trigonal ordered AlAs0.5Sb0.5 [P3m1, no. 156] / PET-OMat-S (machine-learned potential) / elastic modulus C44 27.18 GPa
trigonal Al3CuNi [P3m1, no. 156] / MACE-MPA-0 (machine-learned potential) / elastic modulus C44 74.14 GPa
rhombohedral SnPbSTe [R3m, no. 160] / PET-OMAD-S (machine-learned potential) / elastic modulus C44 41.00 GPa / Poisson's ratio ν_H in the Hill approximation 0.289 / v_L (polycrystal) 3.277 km/s / polycrystalline shear wave velocity 1.784 km/s / Θ_D (elastic) 194.4 K
trigonal Cd3SSeTe [P3m1, no. 156] / PBEsol (remark: doubtful) / elastic modulus C44 9.95 GPa / Poisson's ratio ν_H in the Hill approximation 0.406
hexagonal MoTiCS [P-6m2, no. 187] / PET-OMat-S (machine-learned potential) / elastic modulus C44 105.3 GPa
CdHg4S5 [I-4m2] / Stillinger-Weber (force field) / elastic modulus C44 32.14 GPa / Poisson's ratio ν_H in the Hill approximation 0.321 / v_L (polycrystal) 3.809 km/s / polycrystalline shear wave velocity 1.956 km/s / Θ_D (elastic) 222.9 K
hexagonal Ga2CaGeTe [P63mc, no. 186] / PBE / elastic modulus C44 20.02 GPa / Poisson's ratio ν_H in the Hill approximation 0.241 / v_L (polycrystal) 3.950 km/s / polycrystalline shear wave velocity 2.307 km/s / Θ_D (elastic) 253.3 K
Hf2ZrCN2 [I4mm] / SevenNet-0 (machine-learned potential) / elastic modulus C44 89.41 GPa